crystal & space group & system & theory & remark & result \\
\hline
wurtzite AlN & P63mc & S on N's site next to Ti on Al's site, charge +1, spin 1/2, about Cs symmetry, nucleus: Al with 4 N at 1.85 to 1.94 Å, 2.72 Å from the atom with the most spin & DD-PBE0 on HSE06 geometries & - & atomic spin population (Voronoi partitioning) 0.006 electrons \\
hexagonal La2O3 & P-3m1 & Al on La's site next to a vacancy of O, charge -2, spin 1, on the O site with 4 La at a mean 2.39 Å, about C1 symmetry, nucleus: La with 6 O at 2.38 to 2.85 Å, 3.92 Å from the atom with the most spin & HSE06 hybrid DFT & the ground state is unsure; probably depends on the cell's size & atomic spin population (Voronoi partitioning) 0.173 electrons; PAW-sphere s spin population of the atom 0.002 electrons; integrated p spin density inside the atomic PAW sphere 0.008 electrons; d contribution to the site's PAW-sphere spin magnetisation 0.057 electrons; f-projected spin magnetization within the atom's PAW sphere 0.011 electrons \\
bixbyite Y2O3 & - & oxygen vacancy complexed with yttrium-site hafnium, charge 0, spin 1/2, on the Y site with 6 O at a mean 2.28 Å, about C1 symmetry, nucleus: Y with 5 O at 2.27 to 2.34 Å, 3.92 Å from the atom with the most spin & HSE06 hybrid DFT & - & atomic spin population (Voronoi partitioning) 0.207 electrons; PAW-sphere s spin population of the atom 0.014 electrons; integrated p spin density inside the atomic PAW sphere 0.024 electrons; d contribution to the site's PAW-sphere spin magnetisation 0.093 electrons; f-projected spin magnetization within the atom's PAW sphere 0.001 electrons \\
ordered Hf0.5Zr0.5O2 & Pc & hydrogen interstitial complexed with hafnium-site scandium, polar orthorhombic phase, Hf and Zr in alternate (001) planes, charge -1, spin 1/2, about C1 symmetry, nucleus: Zr with 7 O at 2.04 to 2.29 Å, 3.55 Å from the atom with the most spin & DD-PBE0 on HSE06 geometries & this charge is never the stable one & atomic spin population (Voronoi partitioning) 0.008 electrons \\
alpha-Al2O3 & R-3c & aluminum-site hafnium complexed with aluminum-site calcium, charge -1, spin 1/2, about C3 symmetry, nucleus: Hf with 6 O at 2.06 to 2.13 Å, part of the defect and with the most spin & DD-PBE0 on HSE06 geometries & - & atomic spin population (Voronoi partitioning) 0.624 electrons \\
hafnon (HfSiO4) & - & hafnium vacancy complexed with hafnium-site titanium, charge -1, spin 1/2, about C1 symmetry, nucleus: Si with 4 O at 1.63 Å, 3.41 Å from the atom with the most spin & HSE06 hybrid DFT & this charge is never the stable one & atomic spin population (Voronoi partitioning) -0.001 electrons \\
monoclinic HfO2 & - & hafnium-site niobium complexed with hafnium-site lanthanum, charge -1, spin 1/2, about C1 symmetry, nucleus: Hf with 7 O at 2.05 to 2.23 Å, 3.38 Å from the atom with the most spin & r2SCAN on HSE06 geometries & - & atomic spin population (Voronoi partitioning) 0.007 electrons \\
4H-SiC & P63mc & C on Si's site next to Sc on Si's site, 4H polytype, charge 0, spin 1/2, on the hexagonal site of Si and the quasi-cubic site of Si, about Cs symmetry, nucleus: C with 4 Si at 1.88 to 1.89 Å, 2.93 Å from the atom with the most spin & r2SCAN on HSE06 geometries & - & atomic spin population (Voronoi partitioning) 0.038 electrons \\
wurtzite GaN & P63mc & Cd on Ga's site next to Mg on Ga's site, charge -1, spin 1/2, about Cs symmetry, nucleus: Cd with 4 N at 2.14 to 2.25 Å, part of the defect, 2.25 Å from the atom with the most spin & HSE06 hybrid DFT & - & atomic spin population (Voronoi partitioning) 0.047 electrons; PAW-sphere s spin population of the atom -0.014 electrons; integrated p spin density inside the atomic PAW sphere 0.029 electrons; d contribution to the site's PAW-sphere spin magnetisation 0.040 electrons; f-projected spin magnetization within the atom's PAW sphere 0.003 electrons \\
GaP & - & gallium-site copper, charge 0, spin 1, about C3v symmetry, nucleus: Cu with 4 P at 2.27 to 2.32 Å, part of the defect and with the most spin & HSE06 hybrid DFT & sensitive to the k-mesh & atomic spin population (Voronoi partitioning) 0.381 electrons; PAW-sphere s spin population of the atom -0.005 electrons; integrated p spin density inside the atomic PAW sphere 0.032 electrons; d contribution to the site's PAW-sphere spin magnetisation 0.287 electrons \\
cubic diamond (C) & - & rhenium substitutional, charge +1, spin 1, about Td symmetry, nucleus: Re with 12 C at 1.85 to 2.59 Å, part of the defect and with the most spin & PBEsol on HSE06 geometries & - & atomic spin population (Voronoi partitioning) 1.338 electrons \\
monoclinic ZrO2 & P21/c & Nb on Zr's site next to interstitial F, charge -2, spin 1, about C1 symmetry, nucleus: Zr with 7 O at 2.03 to 2.30 Å, 3.39 Å from the atom with the most spin & HSE06 hybrid DFT & - & atomic spin population (Voronoi partitioning) 0.008 electrons; PAW-sphere s spin population of the atom 0.001 electrons; d contribution to the site's PAW-sphere spin magnetisation 0.006 electrons \\